DFT results

1. CrW₂V₅ in I4/mmm, Ni incorporated on the Cr sublattice, 1 out of 4: PET-OMat-S (machine-learned potential) substitutional energy -0.31 eV
2. ordered Al₀.₂₅Ga₀.₇₅P₀.₅As₀.₅ in I4/mmm: DFT (LDA) (remark: doubtful: it includes the strain energy of another functional's geometry) ΔE_mix vs. P4/mmm Al₂PAs and P4/mmm Ga₂PAs 9.099 meV atom⁻¹
3. Zr₂S in P3̄m1: DFT-r2SCAN density of states within about 0.4 eV of the Fermi energy 0.432 states/eV per atom, Voigt–Reuss–Hill shear modulus 53.65 GPa, E_VRH 141.1 GPa, C11 193.7 GPa, C12 80.18 GPa, C13 98.96 GPa
4. LaIrAl2 in R3m, (11-20) surface, 10.9 Å film: DFT-HSE06 density of states within about 0.2 eV of the Fermi energy 0.394 states/eV per atom
5. Pd₁₄CrTe in P4/mmm, neutral Pd vacancy (site 4 of 5), 32-atom supercell: DFT-PBEsol (remark: doubtful) M_tot per cell 5.139 μB
6. Sc₅Sb₄Se in Immm, neutral Se antisite on the Sb site (site 2 of 2), 30-atom supercell: DFT (LDA) density of states within about 0.4 eV of the Fermi energy 0.371 states/eV per atom
7. Ag₃PdSc₃O₈ in C2/m, neutral Ag vacancy (site 2 of 2), 30-atom simulation cell, with respect to the elemental phases: SevenNet-l3i5 (machine-learned potential) formation energy 0.90 eV
8. hexagonal close-packed Ba(0001) slab, 10.7 Å thick film: MS-PBEl specific surface energy 0.29 J/m2
9. Bi₂HgSn₂(001) slab in P1̄, 11.5 Å thick film: HSE12 work function Φ 4.17 eV
10. Cr₂W₃V₃, film, in (010) orientation,, thickness ≈ 8 Å, indexed as {110} in the underlying tetragonal cell, Mo substituted for the outermost V: HSE12s density of states within about 0.2 eV of the Fermi energy 0.608 states/eV per atom
11. Ga₄PtY in Cmcm: DFT-PBEsol wavenumber of the lowest-lying optical phonon at the Brillouin zone centre (negative if imaginary) 51.62 cm-1
12. Co₇Mo₃W₂Nb in R3m, neutral Co antisite on the Nb site, 52-atom supercell: DFT-r2SCAN mean radial displacement of the defect's first coordination shell (positive outward) -0.054 Å, max. displacement of host atoms 0.105 Å
13. IrRu₃(100) slab in Pmmn, 4.3 Å thick film: DFT-HSE06 density of states within about 0.2 eV of the Fermi energy 0.630 states/eV per atom
14. Al₅W in C2/c, Ta incorporated on the W sublattice, 1 out of 6: DFT-HSE06 (remark: doubtful: it includes the strain energy of another functional's geometry) substitutional energy -0.58 eV
15. USi₃(111) slab in Pm3̄m, 11.5 Å thick film: DFT-PBEsol calculated electronic band gap 0.00 eV [expt.: bulk USi3 (cubic, Pm-3m): band gap 0 eV (metallic, no gap)]
16. AgFe₂S₃(010) slab in P2₁/c, 9.2 Å thick film: DFT-r2SCAN (remark: doubtful: it includes the strain energy of another functional's geometry) specific surface energy 0.28 J/m2
17. Ni₅GeSi in P4/mmm, Zn incorporated on the Ge sublattice, 1 out of 4: DFT-HSE06 substitutional energy 1.08 eV
18. Mo₂Ti₃(0001) slab in R3̄m, 13.7 Å thick film: MACE-MPA-0 (machine-learned potential) specific surface energy 2.11 J/m2
19. Tl₂SrO₂ in R3̄m, Pb incorporated on the Tl sublattice, 1 out of 14: vdW-DF2 (remark: doubtful: it includes the strain energy of another functional's geometry) substitutional energy 0.64 eV
20. Ga₂ZnHf in P4/mmm, neutral Hf vacancy, 32-atom supercell: DFT-PBEsol density of states within about 0.4 eV of the Fermi energy 0.300 states/eV per atom
21. Pt3NiSe8 in R-3m: DFT-HSE06 density of states within about 0.4 eV of the Fermi energy 0.086 states/eV per atom
22. VCo3Ni3 in P63/m, (10-10) surface, 11.4 Å film: DFT-r2SCAN (remark: doubtful) work function Φ 4.57 eV
23. Sn₂GaAs in I4̄2d: DFT-r2SCAN θD from elastic constants 252.2 K
24. K₂SiAs₂ in Ibam, S incorporated on the As sublattice, 1 out of 12: optB86b-vdW (remark: doubtful: it includes the strain energy of another functional's geometry) substitutional energy -0.41 eV
25. ScTa8 in I4/mmm: PET-OMAD-S (machine-learned potential) Voigt–Reuss–Hill shear modulus 21.35 GPa, E_VRH 61.12 GPa, C11 164.5 GPa, C12 143.3 GPa, C13 134.5 GPa, C33 180.1 GPa
26. TaPtAl in F-43m: PET-OMat-S (machine-learned potential) vL (polycrystal) 4.616 km s⁻¹, transverse sound velocity vt of the polycrystalline aggregate 2.384 km s⁻¹, θD from elastic constants 300.0 K
27. Th₇Te₁₂ in P6̄, neutral C interstitial, 38-atom supercell, Te-rich conditions: r2SCAN-L (remark: doubtful: it includes the strain energy of another functional's geometry) formation energy 0.15 eV
28. ordered Sn₀.₈Ge₀.₂SSe, neutral S vacancy (site 1 of 5) in a sheet, 30-atom supercell: DFT (LDA) (remark: doubtful: the moment doesn't fit the electron count, so bands are partly filled on this k-mesh) M_tot per cell 0.667 μB, highest spin magnetic moment among all atomic sites 0.133 μB
29. V4Pd in Fmmm, (010) surface, 4.2 Å film: DFT-r2SCAN density of states within about 0.2 eV of the Fermi energy 1.091 states/eV per atom
30. GaZnMn₄C₂(112̄0) slab in P6̄m2, 7.1 Å thick film: DFT-PBEsol work function Φ 4.28 eV
31. KLiRhF6 in P312, (11-20) surface, 10.5 Å film: DFT-HSE06 calculated electronic band gap 0.97 eV
32. UPAs(100) slab in P4/nmm, 3.8 Å thick film: DFT-r2SCAN ionization energy 5.67 eV